Computed values

1. α-AlF3(01-12) at its sixfold site, ligand transfer F* + Si(CH3)3(NMe2) → NMe2* + SiF(CH3)3, which hands NMe2 to a top Al atom (originally bonded to 6 F), 1.92 nm² cell: r²SCAN+rVV10 zero-point vibrational energy correction to the barrier from the adsorbed state -0.03 eV, difference in zero-point vibrational energy between the transition state and the separated reactants -0.02 eV, ΔZPE of adsorption before reaction 0.01 eV, zero-point energy correction to the reaction energy, from separated reactants to separated products -0.01 eV
2. GaAs, Si$_{As}$-V$_{As}$ associate, net spin 1 μB at charge +1 and 0 μB at charge 0: DD-r²SCAN (remark: one charge is never the lowest (negative U); such values missed their lab check) E$_{em}$^vert (e⁻ capture, initial q = +1) 0.58 eV, vertical hole photoionization energy of the defect in charge state +1 0.77 eV